With MACE-MPA-0 (machine-learned potential), we obtain for AgAuMg (I4mm, no. 107) a bulk modulus B0 of 78 GPa.
Calculations on ordered RbMg₀.₅Cd₀.₅F₃ (Fm3̄m, no. 225) ((001) biaxial strain, ε = +1%) with hybrid DFT (HSE06) yield a V/N of 15.6 A^3/atom.
With MGGAC, we obtain for BiI₆InRb₂ (Fm3̄m, no. 225) a strong-absorption edge at α = 10 × 10⁴ cm⁻¹ of 1.558 eV, a R at 589 nm of 30.75 %, a real refractive index (589 nm) of 2.640, a 589 nm extinction coefficient of 1.414, a real refractive index (193 nm) of 1.837 and a 193 nm extinction coefficient of 0.492.
Calculations on B₆Hf₂V (P6/mmm, no. 191) with DFT (r2SCAN) yield a mass per unit volume of 9.435 g cm⁻³, an average nearest-neighbor distance of 1.986 Å, an a-axis lattice constant of 5.343 Å, a c-axis length of 3.366 Å and a ⟨dNN⟩ (V site, 12-fold coordination) of 2.430 Å.
With DFT-PBEsol, we obtain for ordered Sr₀.₅Ca₀.₅O (P3̄m1, no. 164) a hole effective mass (harmonic mean over directions) of 0.786 m_e, a Hill shear modulus of 51.98 GPa, an E_VRH of 132.7 GPa, a C11 of 171.8 GPa and a C12 of 73.46 GPa.
Calculations on ordered Ta₀.₂₅Nb₀.₇₅Ni₂Cu (Fmm2, no. 42) (pressure: 10 GPa) with DFT (LDA) yield a mean density of states in a window of roughly ±0.4 eV centred on EF of 0.607 states/eV per atom.
With LDA+U, we obtain for YBiO4 (I41/amd) (remark: doubtful) a hole effective mass (harmonic mean over directions) of 1.870 m_e.
With DFT (r2SCAN), we obtain for LaCuF6 (R-3) (remark: doubtful) a hole effective mass (harmonic mean over directions) of 2.817 m_e.
Calculations on GeNi (P2₁3, no. 198) with hybrid DFT (HSE06) (remark: doubtful: it includes the strain energy of another functional's geometry) yield an E_f of -0.19 eV per atom.
With DFT-PBEsol, we obtain for HfTaY₂Zn₁₂ (P6̄m2, no. 187) an E_f of -0.19 eV per atom.
With GFN1-xTB (tight binding), we obtain for ordered Sn₀.₄Si₀.₂Ge₀.₄ (R3m, no. 160) ((0001) biaxial strain, ε = -2.4%) a V/N of 26.6 A^3/atom.
Calculations on Zn4SSe2Te (P-4m2) with DFT-PBEsol yield a calculated electronic band gap of 1.07 eV.
With PET-OMat-S (machine-learned potential), we obtain for Cd₂HgS₂Te (Cm, no. 8) a Hill shear modulus of 14.25 GPa, an E_VRH of 38.56 GPa, a Poisson's ratio (Voigt–Reuss–Hill average) of 0.353, a longitudinal wave velocity of the polycrystalline aggregate of 3.294 km/s, a S-wave velocity of the polycrystalline material of 1.570 km/s and a Debye temperature (elastic) of 170.1 K.
Calculations on In3Ga4BSb8 (P3m1) (+2.4% uniaxial strain along [11-20], other dimensions held) with DFT-PBEsol yield a ΔE vs. the undeformed cell of 3.667 meV atom⁻¹ and a tension-positive uniaxial stress of 1.864 GPa.
With MACE-MPA-0 (machine-learned potential), we obtain for Nb₄Ni₉Ti₂ (C2/m, no. 12) a Debye temperature (elastic) of 373.8 K.
As measured, unstrained In2S3 (β, I41/amd) has a band gap of 2.0 eV (direct). With MS-B86bl, we obtain for epsilon-In₂S₃ (+1% uniaxial deformation along [112̄0]) a calculated electronic band gap of 0.88 eV.